HSE run on RbCaCoBr5 in #15 finished: calculated bandgap = 4.39 eV
HSE run on KNpN2 in #12 finished: calculated bandgap = 2.84 eV
HSE run on AcCd3P3 in #194 finished: calculated bandgap = 1.17 eV
HSE run on Ba2Tb2Co4O11 in #3 (remark: 4f levels left out) finished: calculated bandgap = 0.00 eV
r²SCAN run on Yb2AmTaO6 in #14 finished: calculated bandgap = 0.00 eV
HSE run on Na3RuCl7 in #8 finished: calculated bandgap = 1.75 eV
HSE run on wurtzite HgS in P63mc finished: calculated bandgap = 0.46 eV [measured: HgS (P3121): band gap 2.1 eV (red form)]
HSE run on CaMn3Sn4O12 in Im-3 finished: calculated bandgap = 1.83 eV
HSE run on Rb2Hf3OF12 in #166 finished: calculated bandgap = 8.41 eV
HSE run on MgZrRhIn in #216 finished: calculated bandgap = 0.72 eV
HSE run on Pb2ReF8 in #2 finished: calculated bandgap = 3.97 eV
HSE run on BaGeS3 in #14 finished: calculated bandgap = 2.62 eV
HSE run on LiCa2CuH6 in Fm-3m finished: calculated bandgap = 1.01 eV
r²SCAN+rVV10 run on AgBi(IO3)4 in Cc finished: calculated bandgap = 2.62 eV
HSE run on SiTe in Cm finished: calculated bandgap = 0.99 eV [measured: SiTe (amorphous): optical gap 1.24 eV (mobility edge to mobility edge transition, pump-probe reflectivity)]
HSE run on Tl2USnTe4 in P2/m finished: calculated bandgap = 0.77 eV